Computed values

crystal & space group & system & functional & result & measured \\
\hline
Ba2Ni2Rh & P-3m1 & (0001) slab, slab: large & RPBE & RPBE-calculated hydrogen adsorption energy ΔE_H* -0.43 eV; RPBE-calculated sulfur adsorption energy ΔE_S* -2.512 eV; hydrogen adsorption energy minus sulfur adsorption energy calculated with the RPBE functional 2.08 eV & - \\
ScAl7N8 & Cm & - & r2SCAN meta-GGA & hydrogenic donor binding energy 61.2 meV; donor Bohr radius 13.1 Å; static permittivity εs in the screened Coulomb potential of a point charge 8.9 & - \\
Ti3V & Immm & (0 1 0) slab & r2SCAN meta-GGA & surface energy 1.9 J m-2 & - \\
Y3Cu4Si4 & Immm & - & DFT (PBEsol) & formation enthalpy -0.7 eV per atom & - \\
rock-salt PbTe & Fm-3m & - & r²SCAN+rVV10 & ρ 8.13 g/cc; energy relative to the most stable decomposition products -228 meV atom⁻¹; cohesive energy 3.29 eV per atom & density = 8.16 g/cm³ (altaite, 293 K), cohesive energy = 465 kJ/mol (heats of formation) \\
ZrMn2 & P63/mmc & (10-10) slab & r2SCAN meta-GGA & r²SCAN ΔE_ads(H) -0.97 eV; r²SCAN ΔE_ads(S) -3.38 eV; E_ads(H) − E_ads(S) (r2SCAN) 2.41 eV & - \\
NaLaNi & P-3m1 & neutral Ni vacancy defect & r2SCAN meta-GGA & change in net spin moment caused by a single vacancy 0.02 μ_B & - \\
In3AlAs4 & P-43m & - & r²SCAN+rVV10 & computed energy gap 0.7 eV & - \\